First-principles data

Task: estimate the PBE0-D3(BJ) result for the gas-phase reaction Ca(OAc)2 → Ca(OAc) + OAc.
Answer: d(Ca-O) to the leaving ligand in the reactant 2.265 Å, total Mayer-Wiberg bond order to the leaving ligand 0.32, QTAIM charge of the leaving ligand in the reactant -0.83 e and unrelaxed electronic dissociation energy 556 kJ mol⁻¹